Computed values

Compound	Space group	Case	Functional	Remark	Result
B2 PdAl	Pm-3m	+1.2% biaxial strain in the (001) plane	EAM (force field)	-	energy relative to the unstrained cell -3.916 meV/atom; mean in-plane stress, positive in tension -3.178 GPa
trigonal Sn3S2Se4	P-3m1	+4.5% biaxial strain in the (0001) plane, other dimensions held	rVV10	-	energy relative to the unstrained cell 37.12 meV/atom; mean in-plane stress, positive in tension 4.571 GPa
InAl3SbAs3	P3m1	-3% biaxial strain in the (10-10) plane	PBEsol	-	energy relative to the unstrained cell 18.30 meV/atom; mean in-plane stress, positive in tension -3.874 GPa
cubic Ni4Sn5Ge3	P-43m	+0.8% uniaxial strain along [001]	PBEsol	-	energy relative to the unstrained cell 0.455 meV/atom; uniaxial stress, positive in tension 1.052 GPa
brownmillerite Sr2In2O5	Ima2	+2% uniaxial strain along [001]	r²SCAN	-	energy relative to the unstrained cell 2.567 meV/atom; uniaxial stress, positive in tension 2.662 GPa
monoclinic Rb2KInBr4	P2/m	+1% uniaxial strain along [001]	PBEsol	-	energy relative to the unstrained cell 0.151 meV/atom; uniaxial stress, positive in tension 0.131 GPa
tetragonal K2SeI4	I4/mmm	+1.12% shear strain between [001] and [110]	r²SCAN	-	energy relative to the unstrained cell 0.062 meV/atom; shear stress 0.041 GPa
wurtzite CdO	-	+1% uniaxial strain along [1-100]	vdW-DF	-	energy relative to the unstrained cell 0.255 meV/atom; uniaxial stress, positive in tension 0.475 GPa
rhombohedral ScSnSbTe4	R3m	-2% uniaxial strain along [0001]	rVV10	-	energy relative to the unstrained cell 1.823 meV/atom; uniaxial stress, positive in tension -0.912 GPa
monoclinic AlGa2P2Sb	Cm	-1% biaxial strain in the (100) plane	PBEsol	-	energy relative to the unstrained cell 2.237 meV/atom; mean in-plane stress, positive in tension -1.575 GPa
orthorhombic SrZn2O3	Immm	-4.5% biaxial strain in the (001) plane	rigid-ion Morse (force field)	-	energy relative to the unstrained cell 35.65 meV/atom; mean in-plane stress, positive in tension -11.42 GPa
cubic CuBC4N4	P-43m	-3% uniaxial strain along [001]	r²SCAN	-	energy relative to the unstrained cell 0.561 meV/atom; uniaxial stress, positive in tension -0.370 GPa
Ga3AlN4	P3m1	+2.4% biaxial strain in the (0001) plane	vdW-DF3-opt2	-	energy relative to the unstrained cell 16.17 meV/atom; mean in-plane stress, positive in tension 9.288 GPa
B4N3As	P3m1	+1.2% biaxial strain in the (0001) plane	r²SCAN	doubtful	energy relative to the unstrained cell 2.558 meV/atom
trigonal In3Al3Sb2As4	P3m1	-3% biaxial strain in the (11-20) plane	MACE-MPA-0 (machine-learned potential)	-	energy relative to the unstrained cell 16.50 meV/atom; mean in-plane stress, positive in tension -3.147 GPa
trigonal Al2Tl2SSe3	P3m1	-3% biaxial strain in the (0001) plane	PBEsol	-	energy relative to the unstrained cell 15.57 meV/atom; mean in-plane stress, positive in tension -3.947 GPa